Computed values

We ran DFT-PBEsol on disorder due to antisite defects in Al-V compound Al3V (I4/mmm) (D0_22 phase, LRO parameter η = 0.00, 1 = fully ordered, 0 = fully disordered) (remark: a cell changed shape, which a film might not allow) and found that its typical nearest-neighbour V–V separation is 2.61 Å, its typical separation of V from its nearest Al neighbour is 2.65 Å and its typical nearest-neighbour Al–Al separation is 2.69 Å.

We ran DFT-PBEsol on randomly distributed V vacancies in vanadium silicide (VSi2) (P6222) (5.8 defects per 100 lattice sites, i.e. 17% of the V sublattice) and found that its typical nearest-neighbour V–V separation is 3.06 Å, its typical separation of V from its nearest Si neighbour is 2.47 Å and its typical nearest-neighbour Si–Si separation is 2.46 Å.